Formula & System & Functional & Result \\
\hline
MoW$_{2}$Ti$_{2}$S$_{10}$ & atomically thin sheet, in the Nb$_{2}$W$_{2}$MoS$_{10}$ lattice & r2SCAN & mean nearest-neighbour (NN) spacing 2.404 Å; distance between the outermost atomic planes 3.157 Å; average Ti-site bond length (6 nearest neighbors) 2.440 Å \\
α-Ga & under uniaxial strain of +2.4% in the [010] direction, other dimensions fixed & PBEsol & mean nearest-neighbour (NN) spacing 2.530 Å; minimum first-shell coordination distance d$_{min}$ of Ga 2.530 Å; distance from gallium to the furthest atom in its first coordination sphere 2.787 Å \\